Simulation summary

Task: estimate the HSE06 result for tetragonal K₂HgGeSe₄(100) in I-42m (11.9-Å-thick slab).
Answer: computed band gap 2.58 eV

Task: estimate the HSE06 result for D019 La₃Al(0001) (13.4-Å-thick slab).
Answer: computed band gap 0.00 eV
When bulk La3Al (P63/mmc) is measured, the band gap is 0 eV (a metal, no gap).

Task: estimate the HSE12 result for tetragonal CaPt₂AlSi in P4/nmm.
Answer: computed band gap 0.00 eV

Task: estimate the HISS result for tetragonal TiAu₂(101) in I4/mmm (6.3-Å-thick slab).
Answer: computed band gap 0.00 eV